LDA predicts that AgAlIrTi (F-43m, cubic) has a minimum optical phonon frequency ω_min at the Γ point (imaginary modes negative) of 89.24 cm-1.